Task: estimate the r²SCAN result for Cl occupying the oxygen site in underdense a-InGaZnO₄ (ρ = 4.75 g cm⁻³) (O site, original bond lengths 2.06 Å (Zn), 2.07 Å (In), 2.09 Å (In)) (remark: a learned potential made the glass; not checked against measurements; one site in one model; the ion has left its site, so it's more like an interstitial near a neutral vacancy).
Answer: transition level (1-/1+) below E_c -0.19 eV